{"compound": "w-aluminum nitride", "system": "Hf replacing Al neighboring Hf replacing Al, ground-state structure at each charge state q", "method": "DD-r2SCAN", "remark": "not checked against measurements", "lowest principal value of the elastic dipole (positive if it expands the crystal) (charge -1, Fermi level at the valence band top) [eV]": 15.1, "middle principal value of the elastic dipole (positive if it expands the crystal) (charge -1, Fermi level at the valence band top) [eV]": 34.5, "highest principal value of the elastic dipole (positive if it expands the crystal) (charge -1, Fermi level at the valence band top) [eV]": 37.6}
{"compound": "monoclinic hafnium oxide", "space_group": "P2_1/c", "system": "Nb replacing Hf neighboring C replacing O, ground-state structure at each charge state q", "method": "HSE06", "remark": "not checked against measurements", "lowest principal value of the elastic dipole (positive if it expands the crystal) (charge -1, Fermi level at the valence band top) [eV]": -0.7, "middle principal value of the elastic dipole (positive if it expands the crystal) (charge -1, Fermi level at the valence band top) [eV]": 0.8, "highest principal value of the elastic dipole (positive if it expands the crystal) (charge -1, Fermi level at the valence band top) [eV]": 4.9}
{"compound": "4H-SiC", "space_group": "P63mc", "system": "Cl on C's site next to P on C's site, in its lowest form at each charge", "method": "HSE06", "remark": "not checked against measurements", "lowest principal value of the elastic dipole (positive if it expands the crystal) (charge 0) [eV]": 34.3, "middle principal value of the elastic dipole (positive if it expands the crystal) (charge 0) [eV]": 34.9, "highest principal value of the elastic dipole (positive if it expands the crystal) (charge 0) [eV]": 43.4}
{"compound": "β-Ga2O3", "space_group": "C2/m", "system": "Ca on Ga's site next to Li on Ga's site, in its lowest form at each charge", "method": "HSE06", "remark": "the supercell may bias an open shell's anisotropy; not checked against measurements", "lowest principal value of the elastic dipole (positive if it expands the crystal) (charge -2, Fermi level at the valence band top) [eV]": 10.5, "middle principal value of the elastic dipole (positive if it expands the crystal) (charge -2, Fermi level at the valence band top) [eV]": 15.4, "highest principal value of the elastic dipole (positive if it expands the crystal) (charge -2, Fermi level at the valence band top) [eV]": 18.5}
{"compound": "monoclinic zirconia", "space_group": "P2_1/c", "system": "La replacing Zr neighboring C replacing O, ground-state structure at each charge state q", "method": "HSE06", "remark": "the supercell may bias an open shell's anisotropy; not checked against measurements", "lowest principal value of the elastic dipole (positive if it expands the crystal) (charge 0) [eV]": 17.7, "middle principal value of the elastic dipole (positive if it expands the crystal) (charge 0) [eV]": 24.8, "highest principal value of the elastic dipole (positive if it expands the crystal) (charge 0) [eV]": 31.8}
{"compound": "zinc-blende ZnS", "system": "vacant S site neighboring Ag replacing Zn, ground-state structure at each charge state q", "method": "r²SCAN", "remark": "not checked against measurements", "lowest principal value of the elastic dipole (positive if it expands the crystal) (charge +1, Fermi level at the valence band top) [eV]": 7.2, "middle principal value of the elastic dipole (positive if it expands the crystal) (charge +1, Fermi level at the valence band top) [eV]": 12.0, "highest principal value of the elastic dipole (positive if it expands the crystal) (charge +1, Fermi level at the valence band top) [eV]": 12.0}
{"compound": "wurtzite gallium nitride", "space_group": "P6_3mc", "system": "Mg replacing Ga neighboring Cd replacing Ga, ground-state structure at each charge state q", "method": "DD-r2SCAN", "remark": "not checked against measurements", "lowest principal value of the elastic dipole (positive if it expands the crystal) (charge -1, Fermi level at the valence band top) [eV]": 12.1, "middle principal value of the elastic dipole (positive if it expands the crystal) (charge -1, Fermi level at the valence band top) [eV]": 16.8, "highest principal value of the elastic dipole (positive if it expands the crystal) (charge -1, Fermi level at the valence band top) [eV]": 17.4}
{"compound": "corundum (alumina)", "system": "Ca replacing Al neighboring Ca replacing Al, ground-state structure at each charge state q", "method": "r²SCAN", "remark": "the pair may not be bound; not checked against measurements", "lowest principal value of the elastic dipole (positive if it expands the crystal) (charge -2, Fermi level at the valence band top) [eV]": 17.7, "middle principal value of the elastic dipole (positive if it expands the crystal) (charge -2, Fermi level at the valence band top) [eV]": 50.9, "highest principal value of the elastic dipole (positive if it expands the crystal) (charge -2, Fermi level at the valence band top) [eV]": 54.0}
{"compound": "C-type yttrium oxide", "system": "In interstitial, at the energy minimum of the migration path", "method": "r²SCAN", "remark": "not checked against measurements", "lowest principal value of the elastic dipole (positive if it expands the crystal) (charge +3, Fermi level at the valence band top) [eV]": 9.9, "middle principal value of the elastic dipole (positive if it expands the crystal) (charge +3, Fermi level at the valence band top) [eV]": 9.9, "highest principal value of the elastic dipole (positive if it expands the crystal) (charge +3, Fermi level at the valence band top) [eV]": 12.0}
{"compound": "hafnon (hafnium silicate)", "system": "Y replacing Hf neighboring La replacing Hf, ground-state structure at each charge state q", "method": "HSE06", "remark": "the supercell may bias an open shell's anisotropy; not checked against measurements", "lowest principal value of the elastic dipole (positive if it expands the crystal) (charge 0) [eV]": 35.7, "middle principal value of the elastic dipole (positive if it expands the crystal) (charge 0) [eV]": 37.5, "highest principal value of the elastic dipole (positive if it expands the crystal) (charge 0) [eV]": 48.7}
{"compound": "β-silicon nitride", "system": "Si antisite on the N site neighboring a Si antisite on the N site, ground-state structure at each charge state q", "method": "r²SCAN", "remark": "the pair may not be bound; not checked against measurements", "lowest principal value of the elastic dipole (positive if it expands the crystal) (charge +2, Fermi level at the valence band top) [eV]": 11.9, "middle principal value of the elastic dipole (positive if it expands the crystal) (charge +2, Fermi level at the valence band top) [eV]": 69.4, "highest principal value of the elastic dipole (positive if it expands the crystal) (charge +2, Fermi level at the valence band top) [eV]": 69.4}
{"compound": "rutile SnO2", "space_group": "P42/mnm", "system": "F on O's site next to Ga on Sn's site, in its lowest form at each charge", "method": "DD-r2SCAN", "remark": "not checked against measurements", "lowest principal value of the elastic dipole (positive if it expands the crystal) (charge 0) [eV]": -10.1, "middle principal value of the elastic dipole (positive if it expands the crystal) (charge 0) [eV]": -7.2, "highest principal value of the elastic dipole (positive if it expands the crystal) (charge 0) [eV]": -0.2}
{"compound": "diamond cubic Si", "space_group": "Fd-3m", "system": "Au on Si's site next to interstitial Na, in its lowest form at each charge", "method": "HSE06", "lowest principal value of the elastic dipole (positive if it expands the crystal) (charge -1, Fermi level at the valence band top) [eV]": 4.9, "middle principal value of the elastic dipole (positive if it expands the crystal) (charge -1, Fermi level at the valence band top) [eV]": 12.8, "highest principal value of the elastic dipole (positive if it expands the crystal) (charge -1, Fermi level at the valence band top) [eV]": 14.0}
{"compound": "cubic scandium oxide", "space_group": "Ia-3", "system": "In interstitial, at the energy minimum of the migration path", "method": "HSE06", "remark": "a rival form or path lies close; not checked against measurements", "lowest principal value of the elastic dipole (positive if it expands the crystal) (charge +3, Fermi level at the valence band top) [eV]": 16.1, "middle principal value of the elastic dipole (positive if it expands the crystal) (charge +3, Fermi level at the valence band top) [eV]": 16.1, "highest principal value of the elastic dipole (positive if it expands the crystal) (charge +3, Fermi level at the valence band top) [eV]": 19.4}
{"compound": "zinc-blende boron nitride", "system": "Mg replacing B neighboring Mg replacing B, ground-state structure at each charge state q", "method": "r²SCAN", "remark": "not checked against measurements", "lowest principal value of the elastic dipole (positive if it expands the crystal) (charge 0) [eV]": 37.8, "middle principal value of the elastic dipole (positive if it expands the crystal) (charge 0) [eV]": 52.8, "highest principal value of the elastic dipole (positive if it expands the crystal) (charge 0) [eV]": 55.9}
{"compound": "CuAu-I ordered InGaAs2", "space_group": "P-4m2", "system": "Nb on Ga's site, an ordered alloy, in its lowest form at each charge", "method": "HSE06", "remark": "not checked against measurements", "lowest principal value of the elastic dipole (positive if it expands the crystal) (charge +1, Fermi level at the valence band top) [eV]": 0.4, "middle principal value of the elastic dipole (positive if it expands the crystal) (charge +1, Fermi level at the valence band top) [eV]": 4.5, "highest principal value of the elastic dipole (positive if it expands the crystal) (charge +1, Fermi level at the valence band top) [eV]": 4.5}
{"compound": "A-type lanthanum oxide", "system": "vacant O site neighboring Sr replacing La, ground-state structure at each charge state q", "method": "HSE06", "remark": "not checked against measurements", "lowest principal value of the elastic dipole (positive if it expands the crystal) (charge -1, Fermi level at the valence band top) [eV]": 6.2, "middle principal value of the elastic dipole (positive if it expands the crystal) (charge -1, Fermi level at the valence band top) [eV]": 8.5, "highest principal value of the elastic dipole (positive if it expands the crystal) (charge -1, Fermi level at the valence band top) [eV]": 9.3}
{"compound": "alpha-quartz germanium dioxide", "space_group": "P3_121", "system": "vacant O site neighboring Hf replacing Ge, ground-state structure at each charge state q", "method": "r²SCAN", "remark": "the pair may not be bound; not checked against measurements", "lowest principal value of the elastic dipole (positive if it expands the crystal) (charge 0) [eV]": -1.1, "middle principal value of the elastic dipole (positive if it expands the crystal) (charge 0) [eV]": -0.5, "highest principal value of the elastic dipole (positive if it expands the crystal) (charge 0) [eV]": 5.6}
{"compound": "ZnTe", "space_group": "F-43m", "system": "Al on Zn's site next to Al on Zn's site, in its lowest form at each charge", "method": "DD-r2SCAN", "remark": "the pair may not be bound; not checked against measurements", "lowest principal value of the elastic dipole (positive if it expands the crystal) (charge +2, Fermi level at the valence band top) [eV]": 4.7, "middle principal value of the elastic dipole (positive if it expands the crystal) (charge +2, Fermi level at the valence band top) [eV]": 4.9, "highest principal value of the elastic dipole (positive if it expands the crystal) (charge +2, Fermi level at the valence band top) [eV]": 4.9}
{"compound": "zircon (ZrSiO4)", "system": "Y replacing Zr neighboring P replacing Si, ground-state structure at each charge state q", "method": "HSEsol", "remark": "the pair may not be bound; not checked against measurements", "lowest principal value of the elastic dipole (positive if it expands the crystal) (charge -2, Fermi level at the valence band top) [eV]": 16.4, "middle principal value of the elastic dipole (positive if it expands the crystal) (charge -2, Fermi level at the valence band top) [eV]": 18.2, "highest principal value of the elastic dipole (positive if it expands the crystal) (charge -2, Fermi level at the valence band top) [eV]": 27.0}
{"compound": "HfZrO4 (HZO)", "space_group": "Pc", "system": "W replacing Hf neighboring Ga replacing Hf, alloy with ordered site occupancies, energetically preferred defect structure taken separately for each charge", "method": "DD-r2SCAN", "remark": "the supercell may bias an open shell's anisotropy; not checked against measurements", "lowest principal value of the elastic dipole (positive if it expands the crystal) (charge 0) [eV]": -11.8, "middle principal value of the elastic dipole (positive if it expands the crystal) (charge 0) [eV]": -9.8, "highest principal value of the elastic dipole (positive if it expands the crystal) (charge 0) [eV]": -1.4}
{"compound": "zinc-blende gallium phosphide", "system": "vacant Ga site neighboring N replacing P, ground-state structure at each charge state q", "method": "r²SCAN", "remark": "not checked against measurements", "lowest principal value of the elastic dipole (positive if it expands the crystal) (charge -1, Fermi level at the valence band top) [eV]": -17.1, "middle principal value of the elastic dipole (positive if it expands the crystal) (charge -1, Fermi level at the valence band top) [eV]": -17.1, "highest principal value of the elastic dipole (positive if it expands the crystal) (charge -1, Fermi level at the valence band top) [eV]": -3.0}
{"compound": "CaF2 (calcium fluoride)", "space_group": "Fm-3m", "system": "interstitial F neighboring Y replacing Ca, ground-state structure at each charge state q", "method": "DD-r2SCAN", "remark": "not checked against measurements", "lowest principal value of the elastic dipole (positive if it expands the crystal) (charge 0) [eV]": 1.8, "middle principal value of the elastic dipole (positive if it expands the crystal) (charge 0) [eV]": 2.1, "highest principal value of the elastic dipole (positive if it expands the crystal) (charge 0) [eV]": 2.1}
{"compound": "diamond-cubic Ge", "space_group": "Fd-3m", "system": "Bi on Ge's site next to a vacancy of Ge, in its lowest form at each charge", "method": "r²SCAN", "remark": "the spin is unsure", "lowest principal value of the elastic dipole (positive if it expands the crystal) (charge -1, Fermi level at the valence band top) [eV]": -2.4, "middle principal value of the elastic dipole (positive if it expands the crystal) (charge -1, Fermi level at the valence band top) [eV]": -2.4, "highest principal value of the elastic dipole (positive if it expands the crystal) (charge -1, Fermi level at the valence band top) [eV]": -1.2}